formula & case & method & remark & result \\
\hline
clean monoclinic HfO2(001) slab & surface O atom (bonded to 2 Hf, and to B of the adsorbate; 0.1 Å above the adsorbate-free surface's top heavy atom; one of 2 alike) beside reacted BF3 (split into BF2 (on Hf and O) and F (on Hf)), θ = 0.95 nm⁻² & r2SCAN ΔSCF on r2SCAN+rVV10 geometries & its lab check passed, but had no case like this; the surface is metastable, as it has a lower form; other products may be lower & O 1s binding energy (referenced to the vacuum level of the adsorbate-free surface, calibrated to one measured line) 536.73 eV; O 1s core-level shift with respect to the substrate line 0.68 eV; O 1s XPS shift due to initial-state effects, measured from the substrate's own peak -0.05 eV; final-state contribution to the O 1s core-level shift relative to the substrate peak 0.73 eV \\
OH-terminated α-cristobalite SiO2(101) bearing 4.9 single Si–OH groups per square nanometer & O atom (in H3O2Si; bonded to H and O; accepting an H bond from O, donating an H bond to O) of the adsorbed product of the step O-SiH3* + H2O2 → O-SiH2(OOH)* + H2 (earlier: SiH3(NiPr2) binds at O-H and loses NiPr2 as HNiPr2), θ = 0.61 nm⁻² & PBEsol ΔSCF on r2SCAN+rVV10 geometries & its lab check passed, but had no case like this; the product may have lower forms; less sure, as electrons probably drifted into a level that the hole pulls down & O 1s binding energy (referenced to the vacuum level of the adsorbate-free surface, calibrated to one measured line) 539.50 eV; O 1s core-level shift with respect to the substrate line 1.55 eV \\